Calculations on fluorine incorporated on the oxygen sublattice adjacent to hafnium incorporated on the aluminum sublattice (F_O–Hf_Al) in θ-Al2O3 [C2/m] (charge-state-specific ground-state geometry) with HSE06 (remark: not checked against measurements) yield a formation energy relative to the unstrained crystal at -1.5% hydrostatic volume strain, defect charge 0 of 258 meV, a formation energy relative to the unstrained crystal at +1.5% hydrostatic volume strain, defect charge 0 of -256 meV, an E_form(ε_biax = -2%) − E_form(ε_biax = 0), (001) plane, q = 0 of 577 meV, an E_form(ε_biax = +2%) − E_form(ε_biax = 0), (001) plane, q = 0 of -566 meV, a formation energy change ΔE_form of the defect in charge state 0 (uniaxial stress ∥ [100], -1% strain) of 102 meV and a formation energy change ΔE_form of the defect in charge state 0 (uniaxial stress ∥ [100], +1% strain) of -99 meV.
Calculations on strontium incorporated on the hafnium sublattice adjacent to tantalum incorporated on the hafnium sublattice (Sr_Hf–Ta_Hf) in ferroelectric orthorhombic HfO2 (charge-state-specific ground-state geometry) with HSE06 (remark: not checked against measurements) yield a hydrostatic strain-induced shift in formation energy for charge state q = -1 at ΔV/V = -1.5%, with EF at the valence band maximum of 227 meV, a hydrostatic strain-induced shift in formation energy for charge state q = -1 at ΔV/V = +1.5%, with EF at the valence band maximum of -227 meV, a change in defect formation energy at -2% biaxial strain in the (001) plane for charge state -1, with the Fermi level at the VBM of 342 meV, a change in defect formation energy at +2% biaxial strain in the (001) plane for charge state -1, with the Fermi level at the VBM of -418 meV, a strain-induced shift in formation energy for charge state q = -1 with EF at the valence band maximum, uniaxial stress along [100], ε = -1% of 42 meV and a strain-induced shift in formation energy for charge state q = -1 with EF at the valence band maximum, uniaxial stress along [100], ε = +1% of -47 meV.